{"formula": "tungsten diarsenide", "sg": "C2/m", "case": "(010) face, 6.6 Å thick layer", "xc": "GGA-PBEsol", "surface energy [J/m²]": 1.58}
{"formula": "GaAlSSe2", "sg": "Cc", "case": "(010) face, 17.2 Å thick layer", "xc": "PET-OMAD-S (machine-learned potential)", "surface energy [J/m²]": 0.36}